* NO on Se's site in free-standing monolayer 2H-MoSe2: HSE06 most stable charge with Fermi level in mid gap 0.00 e, highest stable charge 1 e, lowest stable charge -1 e
* vanadium-for-zirconium substitution in an isolated 1T-phase ZrSe₂ monolayer: HSE06 most stable charge with Fermi level in mid gap -1 e, highest stable charge 0.00 e, lowest stable charge -1 e
* N on S's site in free-standing monolayer WS2 (2H) under 2% biaxial compression: dielectric-dependent range-separated hybrid r²SCAN (remark: a charge is only barely stable) most stable charge with Fermi level in mid gap -1 e, highest stable charge 1 e, lowest stable charge -1 e
* O₂ at the Se site of a free-standing CdI2-type (1T) HfSe₂ monolayer: HSE06 most stable charge with Fermi level in mid gap 0.00 e, highest stable charge 0.00 e, lowest stable charge -2 e
* CH₂ substituting for S in freestanding monolayer 2H-MoS₂: rev-vdW-DF2 most stable charge with Fermi level in mid gap 0.00 e
* adatom of H on free-standing monolayer WSe2 (2H) under 4% biaxial tension: dielectric-dependent range-separated hybrid r²SCAN most stable charge with Fermi level in mid gap 1 e, highest stable charge 1 e, lowest stable charge -1 e
* Cr-for-B substitution in a suspended h-BN monolayer: rev-vdW-DF2 most stable charge with Fermi level in mid gap 0.00 e
* Te on Mo's site in free-standing monolayer 2H-MoTe2: dielectric-dependent range-separated hybrid r²SCAN most stable charge with Fermi level in mid gap 0.00 e, highest stable charge 1 e, lowest stable charge -1 e